Simulation summary

Compound & Space group & Case & Functional & Result \\
\hline
Cu2Sb-type manganese aluminum germanide & - & double counting: fixed, kelvin: 600 & PBEsol+DMFT at 600 K with a fixed double counting & magnetic-ion PDOS normalized to the total DOS at the poorer DMFT gap edge (0 when the gap is absent or determined by a wide band) 0.0 %; site-averaged persistent magnetic moment μ_Mn in DMFT 2.1 Bohr magnetons \\
trigonal Tl$_2$MnF$_6$ & P$\bar{3}$m1, #164 & - & PBE & net magnetic moment μ 0.00 μB/atom \\